First-principles data

1. FeScGeSe5 (space group Cmce): r2SCAN+rVV10 net magnetic moment μ 0.00 Bohr magnetons per atom
2. BiCu4O4 (space group P1, #1): r2SCAN+rVV10 ρ 7.28 g/cc, signed distance to the hull of all other phases (positive above) 67 meV/atom, cohesion energy 4.15 eV per atom
3. Ni3Sn (space group I4/mmm, #139): r²SCAN ρ 9.74 g/cc, signed distance to the hull of all other phases (positive above) 27 meV/atom, cohesion energy 4.41 eV per atom, DOS at the Fermi level 0.53 per eV per atom
4. Sc2Co12P7 (space group P-6, #174): r²SCAN net magnetic moment μ 0.29 Bohr magnetons per atom
5. LiRhS2 (space group P3m1, #156): r2SCANh calculated VBM–CBM gap 2.05 eV
6. Ba5NiO2 (space group P-3m1, #164): r²SCAN (remark: the magnetic order is undecided) net magnetic moment μ 0.01 Bohr magnetons per atom
7. LiNiMo2N4 (space group Pbcm): GGA-PBEsol net magnetic moment μ 0.00 Bohr magnetons per atom
8. Y2Cr3Sn5 (space group Cmcm, #63): r²SCAN ρ 6.87 g/cc, signed distance to the hull of all other phases (positive above) 26 meV/atom, cohesion energy 3.86 eV per atom, DOS at the Fermi level 0.37 per eV per atom